transition-state theory on RPBE//r2SCAN+rVV10 gives the reaction O-VO(OiPr)2* + H → O-VO(OiPr)* + iPrOH (ligand's removal by a hydrogen atom; following O-H* + VO(OiPr)3 → O-VO(OiPr)2* + iPrOH; the grafted V is bonded to one O of the surface) on α-cristobalite SiO2(101) terminated by 4.9 non-geminal single silanol groups per nm² (lateral cell area of 1.63 nm²) (remark: not checked against measurements) a decadic logarithm of the rate per available site in 1/s, from the gas phase over the barrier, at 1 Torr and 100 °C of 0.8, a decadic logarithm of the rate per available site in 1/s, from the gas phase over the barrier, at 1 Torr and 200 °C of 1.7, a decadic logarithm of the rate per available site in 1/s, from the gas phase over the barrier, at 1 Torr and 300 °C of 2.3 and a decadic logarithm of the rate per available site in 1/s, from the gas phase over the barrier, at 1 Torr and 400 °C of 2.7.
transition-state theory on HSE06-D3(BJ)//r2SCAN+rVV10 with a ωB97M-V cluster correction gives the etch step F2(g) → F (on the site's own Si and its neighbour Si) + F (on the site's own Si), with the surface's Si-Si parted (the first reaction of F2 near the Si-Si back bond of (*Si)(*SiF)SiF2; once the site has reacted with 1 F2) on fluorine-terminated silicon (110) with one Si-F bond per top-layer atom (1.25 nm² slab model) (remark: r2SCAN+rVV10 missed its lab check on barriers; another bond may react more easily) a log base 10 of the number of barrier crossings per second per open site from the gas at 25 °C and 1 Torr of 1.0, a log base 10 of the number of barrier crossings per second per open site from the gas at 250 °C and 1 Torr of 2.0, a log base 10 of the number of barrier crossings per second per open site from the gas at 600 °C and 1 Torr of 2.8 and a log₁₀ of the surface reaction rate constant k (s⁻¹) from the adsorbed state at 25 °C of 8.7.
transition-state theory on RPBE//r2SCAN+rVV10 gives the etch step (*Ge)2(*GeH)Ge• + CH2F2(g) → (*Ge)2(*GeH)GeF + CH2F(g) (the dangling bond taking F from CH2F2) on Ge(100)-(2×1):H with one H per dimer atom (1.28 nm² slab model) (remark: r2SCAN+rVV10 missed its lab check on barriers; semilocal DFT tends to lower or remove radicals' barriers) a log base 10 of the number of barrier crossings per second per open site from the gas at 25 °C and 1 Torr of -17.3, a log base 10 of the number of barrier crossings per second per open site from the gas at 250 °C and 1 Torr of -8.5 and a log base 10 of the number of barrier crossings per second per open site from the gas at 600 °C and 1 Torr of -3.6.
transition-state theory on HSE06-D3(BJ)//r2SCAN+rVV10 gives the reaction O-AlBr2* + H2O → O-AlBr(OH)* + HBr (co-reactant's ligand exchange; following O-H* + AlBr3 → O-AlBr2* + HBr; the grafted Al is bonded to one O and two OH of the surface) on hydroxyl-covered α-Al2O3(0001) surface bearing 15.3 bridging OH groups nm⁻² (lateral cell area of 1.37 nm²) (remark: r2SCAN+rVV10 missed its lab check on barriers; a lower path may exist; the products lie above the transition state; the saddle may be that of another motion) a decadic logarithm of the rate per available site in 1/s, from the gas phase over the barrier, at 1 Torr and 100 °C of 4.4, a decadic logarithm of the rate per available site in 1/s, from the gas phase over the barrier, at 1 Torr and 200 °C of 4.0, a decadic logarithm of the rate per available site in 1/s, from the gas phase over the barrier, at 1 Torr and 300 °C of 3.9, a decadic logarithm of the rate per available site in 1/s, from the gas phase over the barrier, at 1 Torr and 400 °C of 3.8, a log10 k (s⁻¹) for barrier crossing from the adsorbed state, 100 °C of 5.8 and a log10 k (s⁻¹) for barrier crossing from the adsorbed state, 200 °C of 7.5.
transition-state theory on ωB97M-V//r2SCAN+rVV10 predicts that the reaction O-H* + GaI3 → O-GaI2* + HI (first ligand exchange) on hydroxylated β-Ga2O3(010) with 5.8 terminal and 5.8 bridging OH/nm² (lateral cell area of 1.37 nm²) (remark: r2SCAN+rVV10 missed its lab check on barriers; a lower path may exist) has a decadic logarithm of the rate per available site in 1/s, from the gas phase over the barrier, at 1 Torr and 400 °C of 1.7, a log10 k (s⁻¹) for barrier crossing from the adsorbed state, 100 °C of -6.9, a log10 k (s⁻¹) for barrier crossing from the adsorbed state, 200 °C of -2.8, a log10 k (s⁻¹) for barrier crossing from the adsorbed state, 300 °C of -0.1 and a log10 k (s⁻¹) for barrier crossing from the adsorbed state, 400 °C of 1.8.
transition-state theory on r2SCAN+rVV10 predicts that the etch step (*Si)2GeCl2 + HCl(g) → (*Si)GeCl3 + *SiH (HCl breaking the Ge-Si back bond; once the site has reacted with 1 HCl) on chlorine-passivated Si0.5Ge0.5(100)-2×1 surface with a single Cl bonded to every dimer atom (attack on the 2.43 Å bond of the Ge with pre-reaction bonds to Cl (2.17, 2.19 Å) and Si (2.41, 2.43 Å), in a cell of 1.22 nm²) (remark: this method missed its lab check on barriers; includes the strain of a crowded layer; one random arrangement of the alloy) has a log base 10 of the number of barrier crossings per second per open site from the gas at 25 °C and 1 Torr of -23.1, a log base 10 of the number of barrier crossings per second per open site from the gas at 250 °C and 1 Torr of -12.0, a log base 10 of the number of barrier crossings per second per open site from the gas at 600 °C and 1 Torr of -6.0, a log₁₀ of the surface reaction rate constant k (s⁻¹) from the adsorbed state at 25 °C of -17.4 and a log₁₀ of the surface reaction rate constant k (s⁻¹) from the adsorbed state at 250 °C of -5.2.
transition-state theory on rev-vdW-DF2//r2SCAN+rVV10 gives the reaction NH3(g) + CH3* → NH2* + CH4(g) (exchange with a surface group; the molecule's H atom bonds to the surface group's C atom, and the rest of the molecule stays on the surface) at a surface Al atom next to Ga on H-terminated GaN(0001) apart from the reaction site (75% H coverage of the top-layer atoms, H bonded to a neighbouring Ga, lateral cell area 1.05 nm²) (remark: not checked against measurements) a decadic logarithm of the rate per available site in 1/s, from the gas phase over the barrier, at 1 Torr and 700 °C of 4.9, a decadic logarithm of the rate per available site in 1/s, from the gas phase over the barrier, at 1 Torr and 900 °C of 4.5, a decadic logarithm of the rate per available site in 1/s, from the gas phase over the barrier, at 1 Torr and 1100 °C of 4.2, a log10 k (s⁻¹) for barrier crossing from the adsorbed state, 700 °C of 7.4, a log10 k (s⁻¹) for barrier crossing from the adsorbed state, 900 °C of 8.4 and a log10 k (s⁻¹) for barrier crossing from the adsorbed state, 1100 °C of 9.1.
transition-state theory on rev-vdW-DF2//r2SCAN+rVV10 predicts that the ligand transfer F* + AlCl(CH3)2 → CH3* + AlFCl(CH3), which hands CH3 to a top Zr atom (originally bonded to 6 F) on β-ZrF4(-111) (1.80 nm² cell) (remark: r2SCAN+rVV10 missed its lab check on barriers; a higher saddle may lie on the way; a lower path may exist; the barrier may be largely the molecule's release from another site; the products lie above the transition state) has a log10 of the rate in s⁻¹ at which a free site reacts over the barrier with the gas at 1 Torr, 150 °C of 2.9, a log10 of the rate in s⁻¹ at which a free site reacts over the barrier with the gas at 1 Torr, 250 °C of 2.1, a log10 of the rate in s⁻¹ at which a free site reacts over the barrier with the gas at 1 Torr, 350 °C of 1.5, a log10 k (k in s⁻¹) at 150 °C, starting from the adsorbed state of 4.6, a log10 k (k in s⁻¹) at 250 °C, starting from the adsorbed state of 5.9 and a log10 k (k in s⁻¹) at 350 °C, starting from the adsorbed state of 6.8.
transition-state theory on RPBE//r2SCAN+rVV10 gives the reaction N2H4(g) + H* → N2H3* + H2(g) (exchange with a surface group; the molecule's H atom bonds to the surface group's H atom, and the rest of the molecule stays on the surface) at a surface Al atom on AlN(11-20) slab, otherwise clean (lateral cell size 1.07 nm²) (remark: not checked against measurements; the barrier may be largely the molecule's release from another site) a decadic logarithm of the rate of passage over the barrier (s⁻¹ per empty site) starting from gas at 1 Torr and 1350 °C of 2.4, a decadic logarithm of the rate of passage over the barrier (s⁻¹ per empty site) starting from gas at 1 Torr and 1600 °C of 2.4, a log10 k for the surface reaction of the adsorbed reactant (k in s⁻¹, 1100 °C) of 9.8, a log10 k for the surface reaction of the adsorbed reactant (k in s⁻¹, 1350 °C) of 10.4 and a log10 k for the surface reaction of the adsorbed reactant (k in s⁻¹, 1600 °C) of 10.9.
transition-state theory on HSE06-D3(BJ)//r2SCAN+rVV10 gives the ligand transfer F* + HBr → Br* + HF, which hands Br to a top Li atom (originally bonded to 5 F) on LiF(100) (1.18 nm² cell) (remark: r2SCAN+rVV10 missed its lab check on barriers; a lower path may exist; the saddle may be that of another motion) a log10 of the rate in s⁻¹ at which a free site reacts over the barrier with the gas at 1 Torr, 150 °C of -1.7, a log10 of the rate in s⁻¹ at which a free site reacts over the barrier with the gas at 1 Torr, 250 °C of -0.8, a log10 of the rate in s⁻¹ at which a free site reacts over the barrier with the gas at 1 Torr, 350 °C of -0.2, a log10 k (k in s⁻¹) at 150 °C, starting from the adsorbed state of 4.0, a log10 k (k in s⁻¹) at 250 °C, starting from the adsorbed state of 5.7 and a log10 k (k in s⁻¹) at 350 °C, starting from the adsorbed state of 6.8.
transition-state theory on r2SCAN+rVV10 predicts that the ligand transfer O* + CF4 → O-CF3* + F*, which hands F to a top Zr atom (originally bonded to 6 O) on clean monoclinic ZrO2(-111) surface (A = 1.33 nm² per surface cell) (remark: not checked against measurements) has a log10 of the rate in s⁻¹ at which a free site reacts over the barrier with the gas at 1 Torr, 150 °C of -18.3, a log10 of the rate in s⁻¹ at which a free site reacts over the barrier with the gas at 1 Torr, 250 °C of -14.4, a log10 of the rate in s⁻¹ at which a free site reacts over the barrier with the gas at 1 Torr, 350 °C of -11.7, a log10 k (k in s⁻¹) at 150 °C, starting from the adsorbed state of -11.8, a log10 k (k in s⁻¹) at 250 °C, starting from the adsorbed state of -7.2 and a log10 k (k in s⁻¹) at 350 °C, starting from the adsorbed state of -4.1.
transition-state theory on rev-vdW-DF2//r2SCAN+rVV10 gives the reaction CH4(g) + H* → CH3* + H2(g) (exchange with a surface group; the two bonds swap partners) at a surface Si atom on H-terminated 4H-SiC(11-20) (lateral cell size 1.07 nm²) (remark: not checked against measurements) a decadic logarithm of the rate of passage over the barrier (s⁻¹ per empty site) starting from gas at 1 Torr and 1100 °C of -8.0, a decadic logarithm of the rate of passage over the barrier (s⁻¹ per empty site) starting from gas at 1 Torr and 1350 °C of -6.1 and a decadic logarithm of the rate of passage over the barrier (s⁻¹ per empty site) starting from gas at 1 Torr and 1600 °C of -4.6.
transition-state theory on HSE06-D3(BJ)//r2SCAN+rVV10 gives the reaction Zn(CH3)2(g) → ZnCH3* + CH3* (dissociative adsorption; ZnCH3 goes to the As atom and CH3 to the Ga atom) at two bonded surface atoms (bare Ga and bare As) on clean GaAs(111)A-2×2 (1.66 nm² cell) (remark: r2SCAN+rVV10 missed its lab check on barriers; a lower path may exist) a decadic logarithm of the rate per available site in 1/s, from the gas phase over the barrier, at 1 Torr and 400 °C of 4.1, a decadic logarithm of the rate per available site in 1/s, from the gas phase over the barrier, at 1 Torr and 550 °C of 3.7, a decadic logarithm of the rate per available site in 1/s, from the gas phase over the barrier, at 1 Torr and 700 °C of 3.4, a log10 k (s⁻¹) for barrier crossing from the adsorbed state, 400 °C of 11.0, a log10 k (s⁻¹) for barrier crossing from the adsorbed state, 550 °C of 11.2 and a log10 k (s⁻¹) for barrier crossing from the adsorbed state, 700 °C of 11.4.
transition-state theory on RPBE//r2SCAN+rVV10 gives the reaction O-Sn(NMe2)3* + H2O → O-Sn(NMe2)2(OH)* + HNMe2 (co-reactant's ligand exchange; following O-H* + Sn(NMe2)4 → O-Sn(NMe2)3* + HNMe2; the grafted Sn is bonded to one O and one OH of the surface) on hydroxylated wurtzite ZnO(0001), with 5.6 bridging OH per nm² (1.08 nm² cell) (remark: r2SCAN+rVV10 missed its lab check on barriers; a higher saddle may lie on the way; the barrier may be largely the molecule's release from another site; the polar slab has an unscreened field) a decadic logarithm of the rate per available site in 1/s, from the gas phase over the barrier, at 1 Torr and 200 °C of -2.0, a decadic logarithm of the rate per available site in 1/s, from the gas phase over the barrier, at 1 Torr and 300 °C of -1.3, a decadic logarithm of the rate per available site in 1/s, from the gas phase over the barrier, at 1 Torr and 400 °C of -0.7, a log10 k (s⁻¹) for barrier crossing from the adsorbed state, 100 °C of 1.2, a log10 k (s⁻¹) for barrier crossing from the adsorbed state, 200 °C of 3.9 and a log10 k (s⁻¹) for barrier crossing from the adsorbed state, 300 °C of 5.6.
transition-state theory on HSE06-D3(BJ)//r2SCAN+rVV10 gives the reaction O-InMe(dmp)* + H2O → O-In(OH)(dmp)* + CH4 (co-reactant's ligand exchange; following O-H* + InMe2(dmp) → O-InMe(dmp)* + CH4; the grafted In is bonded to two OH of the surface; dmp = 3-dimethylaminopropyl) on rutile SnO2(110), hydroxylated with 4.7 terminal OH/nm² and 4.7 bridging OH/nm² (lateral cell area of 1.29 nm²) (remark: r2SCAN+rVV10 missed its lab check on barriers; a higher saddle may lie on the way; a lower path may exist; sensitive to the slab's thickness) a decadic logarithm of the rate per available site in 1/s, from the gas phase over the barrier, at 1 Torr and 100 °C of -10.2, a decadic logarithm of the rate per available site in 1/s, from the gas phase over the barrier, at 1 Torr and 200 °C of -7.6, a decadic logarithm of the rate per available site in 1/s, from the gas phase over the barrier, at 1 Torr and 300 °C of -5.9, a decadic logarithm of the rate per available site in 1/s, from the gas phase over the barrier, at 1 Torr and 400 °C of -4.7, a log10 k (s⁻¹) for barrier crossing from the adsorbed state, 100 °C of -8.1 and a log10 k (s⁻¹) for barrier crossing from the adsorbed state, 200 °C of -3.7.
transition-state theory on RPBE//r2SCAN+rVV10 gives the etch step *Ti + *OH + HCl(g) → *Ti-Cl + H2O(g) (HCl turning OH into H2O) on hydroxylated anatase TiO2 (001) surface, 4.7 terminal OH nm⁻² (A = 1.28 nm² per surface cell) (remark: not checked against measurements; the products lie above the transition state) a log10 of the rate in s⁻¹ at which a free site reacts over the barrier with the gas at 1 Torr, 25 °C of -6.7, a log10 of the rate in s⁻¹ at which a free site reacts over the barrier with the gas at 1 Torr, 250 °C of -3.1, a log10 of the rate in s⁻¹ at which a free site reacts over the barrier with the gas at 1 Torr, 600 °C of -1.2, a log10 k (k in s⁻¹) at 25 °C, starting from the adsorbed state of 0.4 and a log10 k (k in s⁻¹) at 250 °C, starting from the adsorbed state of 5.3.
transition-state theory on RPBE//r2SCAN+rVV10 predicts that the etch step (*N)SiF3 + HF(g) → *NH + SiF4(g) (HF breaking the last Si-N back bond, with a neighbouring group of the surface as the proton's relay; once the site has reacted with 2 HF) on (0001) surface of β-Si3N4 terminated by OH (6.0 nm⁻²) and NH (6.0 nm⁻²) (1.50 nm² slab model) (remark: r2SCAN+rVV10 missed its lab check on barriers; a lower path may exist; the surface is metastable, as it has a lower form) has a log base 10 of the number of barrier crossings per second per open site from the gas at 25 °C and 1 Torr of -27.6, a log base 10 of the number of barrier crossings per second per open site from the gas at 250 °C and 1 Torr of -14.9, a log base 10 of the number of barrier crossings per second per open site from the gas at 600 °C and 1 Torr of -8.1, a log₁₀ of the surface reaction rate constant k (s⁻¹) from the adsorbed state at 25 °C of -21.9 and a log₁₀ of the surface reaction rate constant k (s⁻¹) from the adsorbed state at 250 °C of -7.3.
transition-state theory on r2SCAN+rVV10 gives the etch step (*C)2(*CH)CH + H2O(g) → (*C)2(*CH)C(OH) + H2(g) (H2O replacing H) on C(100)-(2×1) diamond surface bearing two H per surface dimer, one on each atom (1.01 nm² slab model) (remark: this method missed its lab check on barriers) a log base 10 of the number of barrier crossings per second per open site from the gas at 25 °C and 1 Torr of -64.3, a log base 10 of the number of barrier crossings per second per open site from the gas at 250 °C and 1 Torr of -34.6, a log base 10 of the number of barrier crossings per second per open site from the gas at 600 °C and 1 Torr of -18.5 and a log₁₀ of the surface reaction rate constant k (s⁻¹) from the adsorbed state at 25 °C of -58.5.
transition-state theory on RPBE//r2SCAN+rVV10 gives the reaction NH3 → NH2* + H* (dissociative adsorption) on W(110) with a half-monolayer (2×1) array of O adatoms in 3-fold hollow positions (lateral cell area of 1.13 nm²) (remark: r2SCAN+rVV10 missed its lab check on barriers) a decadic logarithm of the rate per available site in 1/s, from the gas phase over the barrier, at 1 Torr and 200 °C of -4.7, a decadic logarithm of the rate per available site in 1/s, from the gas phase over the barrier, at 1 Torr and 300 °C of -3.5, a decadic logarithm of the rate per available site in 1/s, from the gas phase over the barrier, at 1 Torr and 400 °C of -2.7, a log10 k (s⁻¹) for barrier crossing from the adsorbed state, 100 °C of -1.6, a log10 k (s⁻¹) for barrier crossing from the adsorbed state, 200 °C of 1.4 and a log10 k (s⁻¹) for barrier crossing from the adsorbed state, 300 °C of 3.3.
transition-state theory on r2SCAN+rVV10 gives the reaction AsH3(g) → AsH2* + H* (dissociative adsorption; AsH2 goes to the Ga atom and H to the P atom) at two bonded surface atoms (bare Ga and bare P) on clean GaAs(110) surface (lateral cell area of 1.35 nm²) (remark: this method missed its lab check on barriers; the saddle may be that of another motion) a decadic logarithm of the rate per available site in 1/s, from the gas phase over the barrier, at 1 Torr and 400 °C of -0.6, a decadic logarithm of the rate per available site in 1/s, from the gas phase over the barrier, at 1 Torr and 550 °C of -0.1, a decadic logarithm of the rate per available site in 1/s, from the gas phase over the barrier, at 1 Torr and 700 °C of 0.2, a log10(k/s⁻¹) from an intermediate at 400 °C of 4.4, a log10(k/s⁻¹) from an intermediate at 550 °C of 5.8 and a log10(k/s⁻¹) from an intermediate at 700 °C of 6.8.
transition-state theory on r2SCAN+rVV10 gives the reaction H2 → H* + H* (dissociative adsorption) on uncovered Cu(110) surface (lateral cell area of 1.08 nm²) (remark: this method missed its lab check on barriers) a decadic logarithm of the rate per available site in 1/s, from the gas phase over the barrier, at 1 Torr and 100 °C of 0.9, a decadic logarithm of the rate per available site in 1/s, from the gas phase over the barrier, at 1 Torr and 200 °C of 1.6, a decadic logarithm of the rate per available site in 1/s, from the gas phase over the barrier, at 1 Torr and 300 °C of 2.1 and a decadic logarithm of the rate per available site in 1/s, from the gas phase over the barrier, at 1 Torr and 400 °C of 2.4.
transition-state theory on HSE06-D3(BJ)//r2SCAN+rVV10 gives the reaction WF6 → WF5* + F* (dissociative adsorption) on clean monoclinic WO3(001) (lateral cell area of 1.08 nm²) (remark: r2SCAN+rVV10 missed its lab check on barriers) a decadic logarithm of the rate per available site in 1/s, from the gas phase over the barrier, at 1 Torr and 100 °C of -1.9, a decadic logarithm of the rate per available site in 1/s, from the gas phase over the barrier, at 1 Torr and 200 °C of -1.5, a decadic logarithm of the rate per available site in 1/s, from the gas phase over the barrier, at 1 Torr and 300 °C of -1.2, a decadic logarithm of the rate per available site in 1/s, from the gas phase over the barrier, at 1 Torr and 400 °C of -1.0, a log10 k (s⁻¹) for barrier crossing from the adsorbed state, 100 °C of 0.9 and a log10 k (s⁻¹) for barrier crossing from the adsorbed state, 200 °C of 3.0.
transition-state theory on rev-vdW-DF2//r2SCAN+rVV10 gives the ligand transfer O* + SO2Cl2 → O-SO2Cl* + Cl*, which hands Cl to a top Sc atom (originally bonded to 5 O) on bare bixbyite Sc2O3(111) (1.67 nm² cell) (remark: not checked against measurements; the ligand ends on another atom) a log10 of the rate in s⁻¹ at which a free site reacts over the barrier with the gas at 1 Torr, 150 °C of 1.1, a log10 of the rate in s⁻¹ at which a free site reacts over the barrier with the gas at 1 Torr, 250 °C of 0.9, a log10 of the rate in s⁻¹ at which a free site reacts over the barrier with the gas at 1 Torr, 350 °C of 0.8, a log10 k (k in s⁻¹) at 150 °C, starting from the adsorbed state of 5.1, a log10 k (k in s⁻¹) at 250 °C, starting from the adsorbed state of 6.4 and a log10 k (k in s⁻¹) at 350 °C, starting from the adsorbed state of 7.3.
transition-state theory on ωB97M-V//r2SCAN+rVV10 gives the reaction O-H* + GaMe3 → O-GaMe2* + CH4 (first ligand exchange) on hydroxylated monoclinic HfO2(-111) with 2.3 terminal OH, 2.3 bridging OH and 2.3 H2O per nm² (lateral cell area of 1.31 nm²) (remark: r2SCAN+rVV10 missed its lab check on barriers) a decadic logarithm of the rate per available site in 1/s, from the gas phase over the barrier, at 1 Torr and 200 °C of 2.5, a decadic logarithm of the rate per available site in 1/s, from the gas phase over the barrier, at 1 Torr and 300 °C of 2.1 and a decadic logarithm of the rate per available site in 1/s, from the gas phase over the barrier, at 1 Torr and 400 °C of 1.8.